Calculated properties

- La<sub>4</sub>SbP<sub>2</sub>S in P2/m, #10: MS0 formation energy -1.76 eV per atom
- Sn<sub>2</sub>TiTe<sub>2</sub>Se<sub>4</sub> in C2/m, #12, -3% biaxial (001) strain at constant perpendicular cell length: SG4 density of states within about 0.2 eV of the Fermi level 0.553 states/eV per atom
- ZrFeMnGe2 in I-4m2, #119, under 6 GPa: mTASK calculated band gap 0.00 eV
- LiBa2AgP2 in P-6m2: DFT-r2SCAN calculated band gap 0.75 eV
- CoRh in P4/nmm, #129: PBEsol+SOC magnetic moment 0.85 μB per atom
- IrMn<sub>7</sub> in Fm-3m, #225, +1% [001] uniaxial strain: DFT-PBEsol volume 10.9 Å³ per atom
- CaC<sub>4</sub>O<sub>4</sub> in I4<sub>1</sub>/amd, #141, +1.6% [100] uniaxial strain, lateral dimensions fixed: DFT-PBEsol electron effective mass 2.23 electron masses
- Ca<sub>5</sub>Ir<sub>3</sub>S<sub>12</sub> in P-62m, #189: r²SCAN+D3(BJ)-ATM volume 20.0 Å³ per atom
- CuSnCl<sub>3</sub> in Pm, #6: MACE-MPA-0 (machine-learned potential) (remark: without LO-TO splitting) highest zone-center phonon 249 cm⁻¹
- LaAu in R-3m, #166: DFT-PBEsol volume 28.5 Å³ per atom
- PdCuIn<sub>2</sub> in P-6m2, #187: HISS calculated band gap 0.00 eV
- MnFe<sub>4</sub>Al<sub>3</sub> in P4/mmm, #123, +1% [001] uniaxial strain: DFT (LDA) (remark: doubtful) volume 10.9 Å³ per atom
- CoRh<sub>2</sub>Pd<sub>2</sub> in I4/mmm, #139, cell parameters taken from CoPt<sub>2</sub>Pd<sub>2</sub>: DFT-PBEsol magnetic moment 0.61 μB per atom
- BaSrMgGa<sub>2</sub>Sb<sub>4</sub> in Cm, #8: DFT-PBEsol volume 28.0 Å³ per atom
- ZrRhAl<sub>5</sub> in P4/mmm, #123: DFT-r2SCAN lattice constant a 4.174 Å, lattice constant c 6.754 Å, density 4.643 g/cm³, mean distance to the nearest neighbour 2.609 Å, shortest distance from Al to its first shell of neighbours 2.494 Å, longest distance from Al to its first shell of neighbours 2.952 Å
- Ti<sub>3</sub>Nb<sub>4</sub>N<sub>7</sub> in R-3m, #166: DFT-r2SCAN formation energy -1.50 eV per atom